Computed values

At the r2SCAN+rVV10//rev-vdW-DF2 level, the reaction Ru(C2H5)Cp(CO)2* → Ru(cyclo[CCHCHCHCH])(C2H5)(CO)2* + H* on Ru(10-15) precovered with 8.9 CO per nm² (1.69 nm² of surface per periodic cell) (remark: the same calculation in rev-vdW-DF2 missed its lab check on clean surfaces' barriers; the barrier may be far too high, as the path may not begin at the reactant's lowest pose; it binds differently on the clean surface) shows an E_TS(covered) − E_TS(clean), both relative to the gas phase of 1.66 eV. According to r2SCAN+rVV10//rev-vdW-DF2, Rh(CH2CHCH2)3* dissociation to Rh(CH2CHCH2)2(CH2CHCH)* + H* on O/Rh(111) with 5.1 O atoms/nm² (1.57 nm² of surface per periodic cell) (remark: the same calculation in rev-vdW-DF2 missed its lab check on clean surfaces' barriers; the slab's lower magnetic state isn't used; it binds differently on the clean surface) has an E_TS(covered) − E_TS(clean), both relative to the gas phase of 0.12 eV.